formula  space group  system  theory  remark  result
reduced-density amorphous InGaZnO4 (ρ = 4.75 g cm⁻³)  -  O atom (bonded to 2 In and 1 Zn at 1.84 to 2.05 Å), quenched sample no. 1, free of defects  r2SCAN with semicore states  such values missed their lab check; a learned potential made the glass  ¹⁷O NMR quadrupolar coupling parameter C_Q 4.08 MHz
LaPtSn  P-62m  r2SCAN structure  r2SCAN+SOC + Boltzmann transport with a constant mean free path  not checked against measurements  three-axis-averaged transverse orbital Δρ/ρ(0) at Bℓ = 100 T nm (ℓ the mean free path) 1.2 %; three-axis-averaged transverse orbital Δρ/ρ(0) at Bℓ = 1000 T nm (ℓ the mean free path) 51 %; longitudinal orbital MR ratio [ρ(B) − ρ(0)]/ρ(0) at Bℓ = 100 T nm, three-axis mean 0.37 %; longitudinal orbital MR ratio [ρ(B) − ρ(0)]/ρ(0) at Bℓ = 1000 T nm, three-axis mean 9.0 %
a 2-atom Al cluster on Ir(111)  -  lowest form found, unreacted with the surface  r2SCAN+rVV10  this method missed its lab check  energy gain per atom on clustering of isolated adatoms (positive if clustering is favorable) 0.03 eV; energy to remove one atom from the cluster as an isolated adatom 0.05 eV; E_form per atom (vs. bulk metal) -1.05 eV; mean adsorption energy per atom relative to free atoms (positive = exothermic) 4.79 eV
bare (110) face of RuAl  -  C atom (in C4H11NSi; bonded to 3 H and C; C-C 1.51 Å) of reacted SiH3(NEt2) (split into C4H11NSi (on Al and Ru) and 2 × H (on Ru)), adsorption density 1.00 nm⁻²  r2SCAN ΔSCF on r2SCAN+rVV10 geometries  its lab check passed, but had no case like this; other products may be lower  C 1s BE (vs. EF, one-point calibration to experiment) 284.56 eV
Al  Fm-3m  substitutional Mn-Mn pair on Al sites, 108-site supercell, 2.86 Å apart, on lattice sites 2.82 Å apart, sharing 4 host neighbours, parallel moments  RPBE on rescaled r2SCAN geometries  the same calculation in r2SCAN missed its lab check on indium's pairs in Cu and Ag; takes r2SCAN's k-mesh correction, which is too large for this functional; may not be converged with the k-mesh  binding energy (positive for attraction) 0.001 eV
β-Si3N4(0001) with surface group densities of 6.0 nm⁻² (OH) and 6.0 nm⁻² (NH)  -  reaction C4H12NSi* + H2 → C4H13NSi + H* at a full inhibitor layer of bis(dimethylamino)dimethylsilane (bound by SiMe2(NMe2)2 + H* → SiC4H12N* + C2H7N; 2.0 per nm²), 1.50 nm² surface unit cell  HSE06-D3(BJ)//r2SCAN+rVV10  r2SCAN+rVV10 missed its lab check on layers' densities and losses; the slab has a lower form  activation barrier relative to the adsorbed state 2.59 eV; TS energy relative to separated reactants 2.54 eV; E(adsorbed products) − E(separated reactants) 1.02 eV; E(separated products) − E(separated reactants) 1.64 eV; desorption energy E_des of the gas-phase product 0.62 eV
gas-phase dissociative electron attachment e⁻ + GeMeBr2 → GeMeBr⁻ + Br  -  -  CCSD(T)//ωB97X-D3(BJ)  not checked against measurements  thermochemical threshold Eth(0 K) 0.85 eV
gaseous Ru(Me-amd)2  -  name: bis(N,N'-dimethylacetamidinato)ruthenium  ωB97M-V//ωB97X-D3(BJ)  -  spin multiplicity of the ground state 3